Calculated properties

- gas-phase reaction cyclo[CH(CH3)CH2CH2CH2CH2] → cyclo[CH2CH2CH2CH2CH] + CH3: ωB97M(2)//PBE0-D3(BJ) reaction enthalpy at 298 K 366.3 kJ/mol
- wurtzite GaN, germanium substitutional on nitrogen (Ge_N), μ_tot(q = 0) = 1 μB, μ_tot(q = -1) = 0 μB: HSE06 hybrid DFT (remark: such energies were too low in their lab check) vertical emission energy if radiative (electron capture at charge 0) 0.81 eV, vertical photoionization energy (electron release from charge -1) 1.88 eV, vertical emission energy if radiative (hole capture at charge -1) 1.33 eV, vertical photoionization energy (hole release from charge 0) 2.41 eV
- Cu(100) slab, initially bare, with N surface coverage of 11.8 atoms per square nanometre, removal of one surface atom as Cu(g), 1.01 nm² supercell: rev-vdW-DF2//r2SCAN+rVV10 (remark: not checked against measurements; an upper bound; the slab may be too thin) removal energy (at the easiest site found, with any ligands taken from the surface) 3.74 eV
- vacuum-separated Hf₀.₅Zr₀.₅O₂ (110) slab containing 6 cation planes and constructed from the tetragonal structure (space group P42/nmc), indexed on a 3.6 × 3.6 × 5.2 Å cell, Hf and Zr in alternate planes, 1×2 cell, bare, held to its symmetry: HSE06 on r2SCAN+rVV10 geometries (remark: not checked against measurements; keeps its phase only while its symmetry is held; the k-mesh can miss a band edge) ionisation energy (mean of both faces) 8.83 eV, electron affinity (mean of both faces) 3.60 eV, computed band gap (counting any surface states) 5.23 eV
- c-[C(CHCH)CHCHCHCH]* + O* → c-[C(CHC)CHCHCHCH]* + OH* on Ru(10-11): r2SCAN+rVV10//rev-vdW-DF2 (remark: the same calculation in rev-vdW-DF2 missed its lab check) activation barrier from the separately adsorbed reactants 1.43 eV
- clean Si0.75Ge0.25(001)-2×1, band of the Si-H stretch of SiH bonded to Ge and two Si (one mode per cell) at the reacting site after the step SiH4(g) → SiH3* + H* (at the two atoms of one dimer (bare Si and bare Si)), 2.4 nm² surface cell: r2SCAN+rVV10 (remark: the product may have lower forms) harmonic wavenumber 2156 cm-1, anharmonic wavenumber (Morse estimate) 2076 cm-1, harmonic wavenumber with D in place of H 1551 cm-1
- bare NiSi(010), in the setting Pnma, whose b is the shortest axis versus amorphous SiO2 with 4.1 OH per nm², initial uptake of HfCl4 after the inhibitor (dimethylamino)trimethylsilane (100 Pa; a layer with a one-molecule gap in each cell wherever it stays, which leaves NiSi(010) with none), P_prec = 10 Pa: transition-state theory on rev-vdW-DF2//r2SCAN+rVV10 (no better than guessing on published processes) (remark: this method missed its lab check on sticking probabilities; first steps on ideal surfaces, not a film's selectivity; one patch of a glass that a learned potential made; the slab has a lower form; this approach missed its lab check on selectivity; uptake on NiSi(010) may be too high; uptake on SiO2 may be too high) log10 of the uptake rate on NiSi(010) over that on SiO2 (150 °C) 3.1
- gas-phase reaction Hf(NMe2)3(OMe) → HfH(NMe2)3 + HCHO: PBE0-D3(BJ) magnitude of the transition state's imaginary frequency 207 cm-1, C-H distance in the transition state (breaking bond) 2.474 Å, Hf-O distance in the transition state (breaking bond) 2.609 Å, Hf-H distance in the transition state (forming bond) 1.906 Å
- an isolated pair of neutral Ga and Ir atoms, lowest electronic state found, relative to the separate atoms: scalar-relativistic r2SCAN (remark: not checked against measurements; lacks spin-orbit coupling, which matters here) interaction energy (1 Å apart) 176.3 eV, interaction energy (1.1 Å apart) 109.9 eV, interaction energy (1.2 Å apart) 68.60 eV, interaction energy (1.3 Å apart) 42.51 eV, interaction energy (1.4 Å apart) 25.78 eV, interaction energy (1.5 Å apart) 15.01 eV
- AlBr₃ adsorbed on Al-terminated γ-TiAl(110): detailed balance with unit sticking on optB88-vdW//rev-vdW-DF2 (remark: the same calculation in rev-vdW-DF2 missed its lab check on binding energies) log10 of the desorption rate constant in s⁻¹ (200 °C) -4.8, log10 of the desorption rate constant in s⁻¹ (300 °C) -1.1, log10 of the desorption rate constant in s⁻¹ (400 °C) 1.4
- am-InGaZnO₄ with a surface OH concentration of 6.9 per nm², C atom (bonded to H and 2 C; one of 4 alike) of intact adsorbed InCp, adsorbate coverage of 0.86 per nm²: PBEsol ΔSCF on r2SCAN+rVV10 geometries (remark: its lab check passed, but had no case like this; one small patch, and a learned potential made the glass; the surface is metastable, as it has a lower form; partly dissociated, with a bond stretched by over 18%) core-level C 1s binding energy (from the vacuum level of the adsorbate-free surface, calibrated to one measured line) 288.54 eV
- gaseous AgBr⁻, doublet, anion of: silver monobromide: ωB97X-D3(BJ) zero-point energy 0.010 eV, harmonic wavenumber 167 cm-1
- Sb_6 cluster adsorbed on a freestanding MoS₂ monolayer with a top-side S vacancy concentration of 1/16, best structure from the search, no reaction with the substrate: HSE06+D3(BJ)//r2SCAN+rVV10 (remark: the same calculation in r2SCAN+rVV10 missed its lab check) binding energy per atom against free atoms (positive if bound) 2.97 eV
- clean (0001) face of Al₂O₃ in the alpha phase, Si atom (in Cl2HSi; bonded to H and 2 Cl, and to O of the surface) of reacted SiHCl3 (split into Cl2HSi (on Al and O) and Cl (on Al)), adsorbate coverage of 0.73 per nm²: PBEsol ΔSCF on r2SCAN+rVV10 geometries (remark: its lab check passed, but had no case like this; other products may be lower) core-level Si 2p3/2 binding energy (from the vacuum level of the adsorbate-free surface, calibrated to one measured line) 108.28 eV
- monoclinic hafnium dioxide, technetium incorporated on the hafnium sublattice, net spin 1 μB at charge -2 and 0 μB at charge -3: HISS (remark: one charge is never the lowest (negative U); this method missed its lab check) transition level above valence band (-2/-3) 6.41 eV, transition level below conduction band (-2/-3) 0.16 eV
- polar Pca2₁ ZrO₂ with cation-site fractions of 6.25% La and 3.12% W, no applied stress, one SQS realization with cell contents Zr₂₉La₂WO₆₄: HSE06 hybrid DFT (remark: not checked against measurements) Hill bulk modulus 174 GPa, Hill shear modulus 90 GPa
- amorphous SiO₂ film surface with an areal OH density of 4.1/nm², reaction [C4H10O3P]* + Ru(dmbd)(CO)3 → [C4H10O3P]Ru(dmbd)(CO)2* + CO (Ru(dmbd)(CO)3 = tricarbonyl(2,3-dimethylbutadiene)ruthenium) at a full inhibitor layer of butylphosphonic acid (bound by BuPO3H2 + OH* → PC4H10O3* + H2O; 3.4 per nm²), less one molecule per cell,, surface cell area 1.45 nm², p = 10 Pa: transition-state theory on rev-vdW-DF2//r2SCAN+rVV10 (remark: not checked against measurements; a higher saddle may lie on the way; an unconfirmed saddle; one patch of a glass that a learned potential made; the reference layer relaxed to a lower form; the slab has a lower form; with estimated vibrations) log10 of the net rate per site in s⁻¹, ignoring competing reactions (150 °C) -13.8, log10 of the net rate per site in s⁻¹, ignoring competing reactions (250 °C) -11.3, log10 of the net rate per site in s⁻¹, ignoring competing reactions (350 °C) -9.7
- LuSi in #63, silicon interstitial (Siᵢ): RPBE + transition-state theory with r2SCAN vibrations (remark: the same calculation in r2SCAN missed its lab check on diffusion in compounds) log10 of the defect's own diffusion coefficient in cm²/s at 300 °C (along c) -10.1
- amorphous In-Ga-Zn-O (In:Ga:Zn = 1:3:2), O atom (bonded to 1 In, 1 Ga and 1 Zn; 2.59 Å from the defect) at an O vacancy (charge 0; the missing O was bonded to 3 In and 1 Ga; nearest metals Ga at 1.7 Å, In at 2.2 Å, In at 2.5 Å, In at 2.6 Å and Zn at 3.1 Å): HSE06 on r2SCAN geometries (remark: such values missed their lab check; a learned potential made the glass) quadrupole coupling C_Q of ¹⁷O 5.83 MHz
- wurtzite AlN with 8.33% Ca and 8.33% Ti on the cation sublattice, no applied stress, one SQS realization with cell contents Al₄₀Ca₄Ti₄N₄₈: r2SCAN meta-GGA longitudinal sound speed along c at open circuit 9.91 km/s
- Ag-doped ferromagnetic Co(0001) (one Co site substituted, 1.9 Å below the surface): rev-vdW-DF2 height of Ag above the clean surface's top atoms -1.93 Å, displacement of Ag from the lattice site 0.02 Å, distance from Ag to the nearest Co 2.53 Å, Bader charge of Ag -0.27 e, change in the slab's magnetic moment -1.6 μB, largest displacement of a host atom 0.15 Å
- reaction CH₃CCH₂* + O* → CH₃CCH* + OH* on the W(110) surface: RPBE//rev-vdW-DF2 (remark: a lower path, on which other bonds change too, may exist) activation barrier from the separately adsorbed reactants 1.33 eV
- In at the Cu(111)/TiN(111) coincidence interface with N-terminated TiN, 1 solute per 0.66 nm², 4:3 surface unit cell match, twist angle 30°, TiN strain -2.4% and -2.4%: r2SCAN meta-GGA (remark: this method missed its lab check; an idealized interface, with no sites tried inside the TiN) Rice-Wang change in the work of separation per solute atom (negative if embrittling) (solute on the Cu fracture surface) -1.25 eV, change in the work of separation per area (solute on the Cu fracture surface) -0.30 J/m²
- gas-phase fragmentation of the SnO(OH)⁻ anion to Sn(OH)⁻ and atomic oxygen: ωB97M-V//ωB97X-D3(BJ) (remark: not checked against measurements) dissociation energy at 0 K 5.46 eV